First-principles data

Q: What does DFT (r2SCAN) give for the (0001) surface plane of Zr3Ge2C2 (space group #166)?
A: The E_surf is 0.70 J/m^2.

Q: What does DFT (r2SCAN) give for the (100) surface plane of RhZnP (space group #62)?
A: The E_surf is 0.75 J/m^2.

Q: What does DFT (r2SCAN) give for the (110) surface plane of orthorhombic antiperovskite Sr3SiO?
A: The E_surf is 0.82 J/m^2.

Task: estimate the DFT (r2SCAN) result for the (001) surface plane of Na3AuO2 (space group #136).
Answer: E_surf 0.41 J/m^2

Task: estimate the r2SCAN+D4 result for the (010) surface plane of YTe3 (space group #63).
Answer: E_surf 0.15 J/m^2

Q: What does DFT (r2SCAN) give for the (10-13) surface plane of PaCuSi (space group #194)?
A: The E_surf is 1.92 J/m^2.

Q: What does DFT (r2SCAN) give for the (102) surface plane of Al2CTe (space group #122)?
A: The E_surf is 1.09 J/m^2.

Task: estimate the r2SCAN+rVV10 result for the (011) surface plane of CaTbAlTe4 (space group #62).
Answer: E_surf 0.56 J/m^2

Q: What does DFT (r2SCAN) give for the (131) surface plane of Ni3PdB2 (space group #42) (nonmagnetic calculation)?
A: The E_surf is 1.89 J/m^2.

Q: What does DFT (PBEsol) give for the (311) surface of Co2BeAl (space group Fm-3m) (no spin)?
A: The E_surf is 3.05 J/m^2.

Q: What does DFT (r2SCAN) give for the (331) surface plane of pyrochlore Pb2Ir2O7 (remark: may be polar)?
A: The E_surf is 1.25 J/m^2.

Task: estimate the r2SCAN+U+rVV10 result for the (100) surface plane of In2Ti5O11 (space group #11).
Answer: E_surf 0.06 J/m^2

Q: What does DFT (r2SCAN) give for the (10-10) surface plane of Ba17HgSb6(BO3)6 (space group #157)?
A: The E_surf is 0.72 J/m^2.

Q: What does DFT (r2SCAN) give for the (312) surface plane of Zr3Ta2Ga3C (space group #63)?
A: The E_surf is 1.89 J/m^2.

Q: What does r2SCAN+rVV10 give for the (130) surface plane of LaMoB4 (space group #65)?
A: The E_surf is 2.40 J/m^2.

Q: What does DFT (r2SCAN) give for the (1-11) surface plane of Hf12O23 (space group #1) (remark: may be polar)?
A: The E_surf is 1.64 J/m^2.

Task: estimate the DFT (r2SCAN) result for the (110) surface plane of CaCu5V2O12 (space group #3).
Answer: E_surf 0.80 J/m^2

Task: estimate the DFT (r2SCAN) result for the (118) surface of Cd5OS4 (space group I-4m2).
Answer: E_surf 0.60 J/m^2

Q: What does DFT (r2SCAN) give for the (010) surface plane of Ti7WSnO (space group #20)?
A: The E_surf is 2.36 J/m^2.

Q: What does DFT (r2SCAN) give for the (310) surface plane of Mg11Zn4InS16 (space group #139)?
A: The E_surf is 0.53 J/m^2.

Q: What does DFT (r2SCAN) give for the (010) surface plane of Sr2La3In2TaO12 (space group #14)?
A: The E_surf is 1.03 J/m^2.

Q: What does DFT (r2SCAN) give for the (021) surface plane of GaO (space group #61)?
A: The E_surf is 1.26 J/m^2.

Q: What does DFT (PBEsol) give for the (100) surface of Ta3VC4 (space group Pm-3m)?
A: The E_surf is 1.71 J/m^2.

Task: estimate the DFT (r2SCAN) result for the (001) surface plane of Si4O7S2 (space group #5).
Answer: E_surf 1.21 J/m^2